First-principles data

Formula & Symmetry & System & Theory & Result & lab value \\
\hline
HgGa2S2Se2 & P1 & In substituting for Hg, 1 in 5 & BEEF-vdW & calculated maximum gap around the Fermi energy 1.244 eV; calculated energy separation between the highest filled and lowest empty states 0.000 eV & - \\
CsMg2Cd2As3 & Pmmm & Al substituting for Cd, 1 in 8 & HSE06 & calculated maximum gap around the Fermi energy 0.849 eV; calculated energy separation between the highest filled and lowest empty states 0.000 eV & - \\
Pb6SSe2Te3 & P3m1 & Sb substituting for Pb (site 1 of 6), 1 in 18 & HSE06 & calculated maximum gap around the Fermi energy 0.766 eV; calculated energy separation between the highest filled and lowest empty states 0.000 eV & - \\
CsI6In2La & R3, No. 146 & - & HSE06 & calculated maximum gap around the Fermi energy 3.157 eV; calculated energy separation between the highest filled and lowest empty states 3.157 eV & - \\
zirconium(IV) oxide (ZrO2) & Pca21, No. 29 & calcium on the zirconium site, Ca doping level: 12.5% & PBEsol & calculated maximum gap around the Fermi energy 3.643 eV; calculated energy separation between the highest filled and lowest empty states 0.000 eV & undoped ZrO2 (phase not stated): band gap 5.8 eV \\
Hf2NbO8Ti & Cmmm, No. 65 & neutral lithium interstitial defect, 24-atom supercell & HSE06 & calculated maximum gap around the Fermi energy 2.530 eV; calculated energy separation between the highest filled and lowest empty states 0.000 eV; net magnetic moment of the simulation cell (spin only) 3 Bohr magnetons; maximum atom-resolved spin moment 0.578 Bohr magnetons & - \\
hexagonal gadolinium sesquioxide & P-3m1, No. 164 & hafnium on the gadolinium site, 1 out of 12 & HSE06 & calculated maximum gap around the Fermi energy 5.027 eV; calculated energy separation between the highest filled and lowest empty states 0.000 eV; net magnetic moment of the simulation cell (spin only) 78 Bohr magnetons; maximum atom-resolved spin moment 6.891 Bohr magnetons & undoped Gd2O3 (cubic, Ia-3): band gap 5.4 eV \\
indium pyrosilicate (In2Si2O7) & C2/m, No. 12 & lead on the indium site, 1 out of 6 & TASK & calculated maximum gap around the Fermi energy 3.286 eV; calculated energy separation between the highest filled and lowest empty states 0.599 eV & - \\